Simulation summary

loss of one I atom from adsorbed CH<sub>3</sub>CH<sub>2</sub>I to the Ir(111) surface, leaving C<sub>2</sub>H<sub>5</sub>* and I*, at a CO precoverage of 7.8 per nm², in-plane cell area 1.03 nm²
functional: RPBE//rev-vdW-DF2
remark: not checked against measurements; the layer rearranges into a higher form than its reference, and a lower one may exist
reaction energy with each species adsorbed separately: 0.01 eV

otherwise clean InP(111)A-2×2, reaction CH3* + H* → CH4(g) (recombinative desorption) at two bonded surface atoms (In-CH3 and P-H), A = 1.80 nm² per surface cell
functional: ωB97M-V//r2SCAN+rVV10
remark: not checked against measurements
reaction energy ΔE<sub>r</sub> to the isolated products: -0.25 eV
pre-desorption reaction energy (to adsorbed products): -0.41 eV
desorption energy E<sub>des</sub> (gaseous product): 0.16 eV